DFT results

Cd2MnS3 (P63mc)
functional: DFT-PBEsol
remark: not the ground state
mean atomic volume: 23.5 Å³/atom

TaNbSi$_{2}$C$_{4}$ (P3m1, trigonal), (10-10)-plane biaxial strain: -1.5%
functional: hybrid DFT (HSE06)
mean atomic volume: 11.9 Å³/atom

VPd (Pmma, orthorhombic), +1.5% uniaxial strain parallel to [100]
functional: AM05
mean atomic volume: 13.7 Å³/atom

Al$_{2}$S$_{3}$ (Imm2, orthorhombic)
functional: DFT (LDA)
mean atomic volume: 20.5 Å³/atom

GeSi$_{3}$ (P-6m2, hexagonal)
functional: r2SCAN-L
mean atomic volume: 20.6 Å³/atom

SnNbGe$_{2}$ (Pmc2$_{1}$, orthorhombic)
functional: DFT-PBEsol
mean atomic volume: 19.1 Å³/atom

TiVNi6 (Cmmm)
functional: SevenNet-0 (machine-learned potential)
mean atomic volume: 11.5 Å³/atom

Sc$_{2}$S$_{2}$Se (Immm, orthorhombic)
functional: PET-MAD-S 1.6 (machine-learned potential)
mean atomic volume: 22.9 Å³/atom

RbTlCuAuI$_{4}$ (C2, monoclinic), -1% uniaxial strain parallel to [100]
functional: r2SCAN+D3(BJ)
mean atomic volume: 37.5 Å³/atom

MgSnSe2 (R-3m)
functional: DFT (r2SCAN)
mean atomic volume: 24.2 Å³/atom

LaAg$_{4}$ (I4/mmm, tetragonal)
functional: PET-OMat-S (machine-learned potential)
mean atomic volume: 22.4 Å³/atom

half-Heusler LiCdP
functional: DFT (LDA)
mean atomic volume: 17.7 Å³/atom